Q: What does r2SCAN+rVV10 give for Fe3Pt2Ga in Cmmm?
A: The spin polarisation of the current is 48 %, the root-mean-square Fermi velocity is 4.80 10⁵ m/s, the lowest plasma frequency of any direction is 4.40 eV, the resistivity times mean free path is 11.9 10⁻¹⁶ Ω m², the resistivity times mean free path, along the best axis is 9.9 10⁻¹⁶ Ω m² and the resistivity times mean free path, along the worst axis is 14.4 10⁻¹⁶ Ω m².

Q: What does DFT (r2SCAN) give for A15 niobium-tin (spin-unpolarized)?
A: The density is 8.85 g/cm³, the cohesive energy is 5.87 eV/atom and the states at Fermi level is 1.449 per eV per atom.
When Nb3Sn (Cr3Si type, Pm-3n) is measured, the density is 8.92 g/cm³ (from X-ray cell, X-ray density).